Calculated properties

crystal	case	theory	remark	result
surface reaction Al(CH₃)₃_ads → Al(CH₃)₂_ads + CH₃_ads over Rh(100)	-	harmonic transition-state theory on RPBE//rev-vdW-DF2	it probably has a faster way to split	300 °C reverse rate constant per site at unit coverages, log10(k/s⁻¹) 9.1; log10 of the reaction probability per gas-surface collision at 300 °C -0.2
reaction Ru(CH2CHCHCH2)(PhEt)* → Ru(CH2CHCHCH)(PhEt)* + H* on Ru(10-11)	PhEt: ethylbenzene	harmonic transition-state theory on rev-vdW-DF2	this method missed its lab check on barriers	300 °C reverse rate constant per site at unit coverages, log10(k/s⁻¹) 9.7